compound	symmetry	system	functional	remark	result	experiment
In₃GaAlP₅	Cm, #8	-	PBEsol	doubtful	mean electronic relative permittivity 10.47; long-wavelength refractive index (mean over directions) 3.236	-
ScAgSe2	R3m	-	r²SCAN+D3(BJ)-ATM	-	mean electronic relative permittivity 8.417; long-wavelength refractive index (mean over directions) 2.901	-
Au₃NbS₃Te	R3m, #160	-	PBEsol	doubtful	mean electronic relative permittivity 8.654; long-wavelength refractive index (mean over directions) 2.942	-
Na2CdI4	I-42m	-	PBEsol	doubtful: it relaxed to a cell whose proportions differ from the given one's by over 8%	mean electronic relative permittivity 3.079; long-wavelength refractive index (mean over directions) 1.755; birefringence (extraordinary less ordinary index) -0.030	-
Cs₂Rb₂Au₂AsP	Pm, #6	-	EV93	-	mean electronic relative permittivity 6.108; long-wavelength refractive index (mean over directions) 2.471	-
CsGeF₃	P2₁/m, #11	-	r2SCAN	-	mean electronic relative permittivity 2.322; long-wavelength refractive index (mean over directions) 1.524	-
Mg₂SiO₄	Cmc2₁, #36	at 10 gigapascals	r²SCAN+D3(BJ)	-	mean electronic relative permittivity 3.054; long-wavelength refractive index (mean over directions) 1.748	Mg2SiO4 (olivine) at ambient pressure: refractive index = 1.651 (at 589 nm, mean index)
Ba2Mg2SeS3	Pmm2	-	r2SCAN	-	mean electronic relative permittivity 4.716; long-wavelength refractive index (mean over directions) 2.172	-